First-principles data

With DFT-PBE, we obtain for AlB2-type yttrium diboride [#191] (+1.5% uniaxial strain along [1-100], other dimensions held) a computed band-gap energy of 0.0 eV. In experiments on unstrained YB2 (P6/mmm), the band gap is 0 eV (metallic, no gap).